Simulation summary

| Compound | Method | Remark | Result |
|---|---|---|---|
| film of tetragonal AlInP2(112) [zincblende (110)] on tetragonal CuAlSe2(110), fit 2 | r2SCAN+rVV10 with HSE06 band edges | not checked against measurements | VBO (AlInP2 relative to CuAlSe2) 0.08 eV; CBO (AlInP2 relative to CuAlSe2) -0.05 eV |
| Pt(001)/Ti5Si3(10−10) stack | r2SCAN+rVV10 | this method failed its lab check | ideal work of separation 5.42 J m⁻²; adhesion energy W_ad (capped at twice the metal's surface energy) 5.00 J m⁻²; contact angle θ 0 ° |
| film of tetragonal AgAlS2(101) on cubic GaAs(110) | r2SCAN+rVV10 with HSE06 band edges | - | VBO (AgAlS2 relative to GaAs) -1.43 eV; CBO (AgAlS2 relative to GaAs) 0.46 eV |
| Mo(110)/LaAlO3(10−14) stack | r2SCAN+rVV10 | this method failed a lab check: a work of adhesion's change between two substrates | ideal work of separation 1.89 J m⁻²; adhesion energy W_ad (capped at twice the metal's surface energy) 1.89 J m⁻²; contact angle θ 116 ° |